We ran r2SCAN ΔSCF on an In atom (with a share of the trapped electrons; neighbours O at 2.16, 2.17, 2.25, 2.30 and 2.39 Å; nearest metal In at 2.89 Å; 4.62 Å from the defect) at interstitial H (charge -1; as a hydroxyl; nearest metals Ga at 2.5 Å, In at 2.7 Å, In at 2.9 Å, In at 2.9 Å and In at 2.9 Å) in non-crystalline In–Ga–Zn oxide with [In]:[Ga]:[Zn] = 10:1:1 (remark: not checked against measurements; a learned potential made the glass; metals trap two of the electrons, and in HSE06 such forms are almost never as stable as charge +1; without the cell's charged background, about 0.2 eV higher per unit of positive charge) and found that its In 3d chemical shift in binding energy, referenced to the average of all In sites in the defect-free film is -0.13 eV.